Simulation summary

monoclinic PdMoO4 (#7) was studied in DFT (r2SCAN), where its formation enthalpy equals -1.4 eV per atom.

Within r2SCAN+rVV10, trigonal Sn2Sb2Te5 (#164) is found to have a formation enthalpy of -0.2 eV per atom.

tetragonal Mn2GaSn (#123) was studied in DFT (r2SCAN), where its formation enthalpy equals 0.0 eV per atom.

orthorhombic K2Ba2Fe3Ru5As4P4 (#35) (no spin) was studied in DFT (r2SCAN), where its formation enthalpy equals -0.6 eV per atom.

Within DFT (r2SCAN), monoclinic ZnIn2GeN4 (#7) is found to have a formation enthalpy of -0.2 eV per atom.

Within r2SCAN+rVV10, Mn3AlAs3 (P21/m) is found to have a formation enthalpy of -0.4 eV per atom.

monoclinic Cs5KAsI3 (#12) was studied in DFT (r2SCAN), where its formation enthalpy equals -1.2 eV per atom.

orthorhombic La3NiO4 (#65) was studied in DFT (r2SCAN), where its formation enthalpy equals -2.9 eV per atom.

Ru2SeS3 (R-3) was studied in r2SCAN+rVV10, where its formation enthalpy equals -0.6 eV per atom.

Within DFT (r2SCAN), tetragonal Ga2TaO5 (#87) is found to have a formation enthalpy of -2.3 eV per atom.

Within r2SCAN+D4, tetragonal LiGa4GeSb3 (#111) is found to have a formation enthalpy of -0.2 eV per atom.

Within DFT (r2SCAN), tetragonal Ba2CuSe3 (#129) is found to have a formation enthalpy of -1.7 eV per atom.

Within r2SCAN+U+rVV10, orthorhombic MnFeO2(OH) (#33) is found to have a formation enthalpy of -1.7 eV per atom.

Co5Ga8 (I-43m) was studied in DFT (LDA), where its formation enthalpy equals -0.2 eV per atom.

WFe4SiB2 (I4/mcm) was studied in DFT (r2SCAN), where its formation enthalpy equals -0.1 eV per atom.

Y2NiSnSe6 (P1) was studied in r2SCAN+rVV10, where its formation enthalpy equals -1.3 eV per atom.